Computed values

Calculations on BaAl2F8 (No. 139) with r2SCAN yield a formation energy from the elements of -4.0 eV atom⁻¹. Calculations on InGe7 (No. 215) with r2SCAN yield a formation energy from the elements of 0.1 eV atom⁻¹. With r2SCAN, we obtain for VOs (No. 221) a formation energy from the elements of -0.3 eV atom⁻¹. With r2SCAN, we obtain for Mo2P (dimolybdenum phosphide) (No. 38) a formation energy from the elements of -0.3 eV atom⁻¹.